[PBEsol on HSE06 geometries] structural model 3 of SiO2 on (001)-oriented Si, Si vacancy with added 3 H (charge +1; 3.3 Å into the Si from the interface; nearest its centre are H at 1.1 Å, H at 1.2 Å and H at 1.2 Å) in a stack (remark: atoms' shifts narrowly missed their lab check; one small model of the interface): initial-state Si 2p binding energy shift due to the defect, for a single atom 4.2 Å from the defect centre = 0.10 eV, initial-state O 1s binding energy shift due to the defect, for a single atom 4.3 Å from the defect centre = 0.22 eV, initial-state Si 2p binding energy shift due to the defect, for a single atom 4.4 Å from the defect centre = 0.29 eV, initial-state Si 2p binding energy shift due to the defect, for a single atom 4.6 Å from the defect centre = 0.26 eV
[DFT (r2SCAN)] In-Ga-Zn oxide (amorphous, 1:2:1 metal atomic ratio), O atom (bonded to 2 Ga and 1 Zn; 2.35 Å from the defect) at an O vacancy with one H 3.3 Å away (charge -1; as H on metal; the missing O was bonded to 2 Ga and 1 Zn; the metals nearest to the vacant site are In at 1.5 Å, Ga at 1.8 Å, Zn at 2.1 Å, In at 3.2 Å and Ga at 3.3 Å) (remark: not checked against measurements; a learned potential made the glass; metals trap two of the electrons, and in HSE06 such forms are almost never as stable as charge +1; without the cell's charged background, about 0.2 eV higher per unit of positive charge; with the core hole its sign may differ): initial-state O 1s binding energy relative to the average for oxygen in the defect-free film = -0.01 eV, defect-induced initial-state shift in the O 1s binding energy of the same atom = -0.10 eV